Computed values

rev-vdW-DF2 predicts that the surface reaction B2_ads → 2 B_ads at the Al/Rh-terminated (110) surface of RhAl (remark: the barrier may be too low, as DFT didn't follow the whole path) has a B-B distance in the transition state (breaking bond) of 2.55 Å, a magnitude of the transition state's imaginary frequency (rigid slab) of 71 cm-1, a net Bader charge on the adsorbate in the transition state of -0.94 e and a zero-point correction to the forward barrier of -0.04 eV.
rev-vdW-DF2 predicts that the reaction BBB* → B2* + B* on Al/Co-terminated CoAl(110) (remark: the saddle has no imaginary mode on a rigid slab) has a B-B distance in the transition state (breaking bond) of 2.88 Å, a net Bader charge on the adsorbate in the transition state of -1.77 e and a zero-point correction to the forward barrier of -0.03 eV.
rev-vdW-DF2 predicts that *BBB → *B2 + *B on NiSi2(111) (Si-terminated) (remark: the surface itself rearranges) has a B-B distance in the transition state (breaking bond) of 2.40 Å, a magnitude of the transition state's imaginary frequency (rigid slab) of 296 cm-1, a net Bader charge on the adsorbate in the transition state of -2.37 e and a zero-point correction to the forward barrier of -0.02 eV.
rev-vdW-DF2 predicts that the surface reaction B2_ads → 2 B_ads at the Ni/Si-terminated (111) surface of NiSi (remark: the saddle has no imaginary mode on a rigid slab; the barrier may be too low, as DFT didn't follow the whole path) has a B-B distance in the transition state (breaking bond) of 2.50 Å, a net Bader charge on the adsorbate in the transition state of -2.09 e and a zero-point correction to the forward barrier of -0.02 eV.